{"formula": "Sn in Cu at 350 °C", "xc": "VASP (PBE)", "solute-vacancy binding energy [eV]": 0.393, "exchange barrier [eV]": 0.372, "activation energy of the solute's diffusion [eV]": 1.51, "log10 of the solute's D in cm²/s": -14.25}
{"formula": "gold in aluminum at +0.4 GPa and 245 °C", "xc": "Our DFT code (LDA)", "remark": "positive pressure is hydrostatic tension", "solute-vacancy binding energy [eV]": 0.150, "exchange barrier [eV]": 0.533, "attempt frequency [THz]": 0.752, "log10 of the solute's D in cm²/s": -13.42}
{"formula": "hafnium in rhodium at −0.8 GPa and 750 °C", "xc": "GGA-PBEsol", "remark": "positive pressure is hydrostatic tension", "solute-vacancy binding energy [eV]": 0.130, "exchange barrier [eV]": 1.04, "solute's relaxation volume [Å³]": 5.49}
{"formula": "thallium in copper at +0.5 GPa and 237 °C", "xc": "GGA-PBEsol", "remark": "positive pressure is hydrostatic tension", "solute-vacancy binding energy [eV]": 0.404, "solute's relaxation volume [Å³]": 11.5}
{"formula": "isolated Au atom in bulk Ag at a temperature of 510 °C", "xc": "Our DFT code (LDA)", "solute-vacancy binding energy [eV]": 0.0297, "exchange barrier [eV]": 0.878, "solute's relaxation volume [Å³]": 0.486, "log10 of the solute's D in cm²/s": -15.35}
{"formula": "isolated Sb atom in bulk Cu at a temperature of 230 °C", "xc": "GGA-PBEsol", "solute-vacancy binding energy [eV]": 0.471, "solute's relaxation volume [Å³]": 10.9}
{"formula": "Sn in Ag at 425 °C and −1.5 GPa", "xc": "GGA-PBEsol", "remark": "positive pressure is hydrostatic tension", "solute-vacancy binding energy [eV]": 0.187, "exchange barrier [eV]": 0.511, "attempt frequency [THz]": 2.06}
{"formula": "antimony in silver at +1 GPa and 192 °C", "xc": "GGA-PBEsol", "remark": "positive pressure is hydrostatic tension", "solute-vacancy binding energy [eV]": 0.217, "exchange barrier [eV]": 0.499, "solute's relaxation volume [Å³]": 6.74}
{"formula": "bismuth in silver at −1.5 GPa and 410 °C", "xc": "VASP (PBE)", "remark": "positive pressure is hydrostatic tension", "solute-vacancy binding energy [eV]": 0.321, "attempt frequency [THz]": 1.73, "log10 of the solute's D in cm²/s": -11.74}
{"formula": "Ga in Ag at 380 °C and −1.5 GPa", "xc": "VASP (PBE)", "remark": "positive pressure is hydrostatic tension", "solute-vacancy binding energy [eV]": 0.0820, "solute's relaxation volume [Å³]": -2.29, "activation energy of the solute's diffusion [eV]": 1.43, "log10 of the solute's D in cm²/s": -13.12}
{"formula": "Sb in Au at 115 °C and −1 GPa", "xc": "GGA-PBEsol", "remark": "positive pressure is hydrostatic tension", "solute-vacancy binding energy [eV]": 0.217, "exchange barrier [eV]": 0.514, "solute's relaxation volume [Å³]": 6.13}
{"formula": "isolated Sn atom in bulk Al at a temperature of 265 °C", "xc": "Our DFT code (LDA)", "solute-vacancy binding energy [eV]": 0.266, "attempt frequency [THz]": 2.07, "log10 of the solute's D in cm²/s": -11.49}
{"formula": "hafnium in copper at −0.8 GPa and 300 °C", "xc": "Our DFT code (LDA)", "remark": "positive pressure is hydrostatic tension", "solute-vacancy binding energy [eV]": 0.357, "solute's relaxation volume [Å³]": 10.6, "attempt frequency [THz]": 3.88, "log10 of the solute's D in cm²/s": -18.01}
{"formula": "tantalum in copper at −0.8 GPa and 550 °C", "xc": "Our DFT code (LDA)", "remark": "positive pressure is hydrostatic tension", "solute-vacancy binding energy [eV]": 0.162, "solute's relaxation volume [Å³]": 8.17, "attempt frequency [THz]": 4.21, "log10 of the solute's D in cm²/s": -14.49}
{"formula": "Pb in Ir at 720 °C", "xc": "VASP (PBE)", "solute-vacancy binding energy [eV]": 0.645, "solute's relaxation volume [Å³]": 7.63, "attempt frequency [THz]": 1.92, "log10 of the solute's D in cm²/s": -17.51}
{"formula": "niobium in copper at −0.8 GPa and 550 °C", "xc": "Our DFT code (LDA)", "remark": "positive pressure is hydrostatic tension", "solute-vacancy binding energy [eV]": 0.193, "solute's relaxation volume [Å³]": 8.28, "attempt frequency [THz]": 5.53, "log10 of the solute's D in cm²/s": -14.18}
{"formula": "gallium in copper at +0.4 GPa and 550 °C", "xc": "Our DFT code (LDA)", "remark": "positive pressure is hydrostatic tension", "solute-vacancy binding energy [eV]": 0.186, "exchange barrier [eV]": 0.547, "log10 of the solute's D in cm²/s": -14.39}
{"formula": "thallium in silver at +0.2 GPa and 370 °C", "xc": "Our DFT code (LDA)", "remark": "positive pressure is hydrostatic tension", "solute-vacancy binding energy [eV]": 0.202, "exchange barrier [eV]": 0.398, "activation energy of the solute's diffusion [eV]": 1.74, "log10 of the solute's D in cm²/s": -15.58}
{"formula": "Au in Rh at 150 °C and +0.3 GPa", "xc": "VASP (PBE)", "remark": "positive pressure is hydrostatic tension", "solute-vacancy binding energy [eV]": 0.172, "exchange barrier [eV]": 1.14, "solute's relaxation volume [Å³]": 3.67, "log10 of the solute's D in cm²/s": -40.65}
{"formula": "lead in copper at −1.5 GPa and 175 °C", "xc": "GGA-PBEsol", "remark": "positive pressure is hydrostatic tension", "solute-vacancy binding energy [eV]": 0.567, "exchange barrier [eV]": 0.205, "solute's relaxation volume [Å³]": 13.5}
{"formula": "silicon in aluminum at −1.5 GPa and 250 °C", "xc": "VASP (PBE)", "remark": "positive pressure is hydrostatic tension", "solute-vacancy binding energy [eV]": 0.0824, "solute's relaxation volume [Å³]": -2.65, "attempt frequency [THz]": 2.40, "log10 of the solute's D in cm²/s": -14.42}